Computed values

solid Zr(C17H29)(C7H7) (C17H29 has SMILES CC(C)(C)c1cc(C(C)(C)C)[c-](C(C)(C)C)c1, C7H7 has SMILES C1=CC=C[CH-]C=C1), molecular crystal, space group P21/c, 4 formula units per primitive cell by rev-vdW-DF2 → mean Zr-C bond length 2.426 Å, smallest intermolecular H–H separation 2.08 Å, smallest intermolecular C–C separation 3.32 Å, shortest intermolecular d(C···H) 2.85 Å